DFT results

Calculations on the metal atom (of those within 4 Å) whose 1s level changes most at interstitial H (charge +1) in amorphous InGaZnO₄ (a-InGaZnO₄) with DFT-r2SCAN (remark: such values missed their lab check; a learned potential made the glass; some sites include a lasting rearrangement of the glass) yield a ⁷¹Ga nuclear quadrupole coupling constant C_Q (mean absolute value, 25 sites with Ga in that position) of 17.4 MHz, a minimum absolute ⁷¹Ga quadrupolar coupling constant C_Q among 25 sites where that atom is Ga of 9.2 MHz, an absolute ⁷¹Ga C_Q (highest of 25 sites where that metal is Ga) of 30.4 MHz, a standard deviation (1σ) of the magnitude of the ⁷¹Ga quadrupolar coupling constant C_Q over 25 sites where that atom is Ga of 5.2 MHz, a size of the quadrupole coupling C_Q of ⁷¹Ga (mean over the 17 sites where it's bonded to 4 O) of 17.5 MHz and a size of the quadrupole coupling C_Q of ⁷¹Ga (mean over the 8 sites where it's bonded to 5 O) of 17.1 MHz.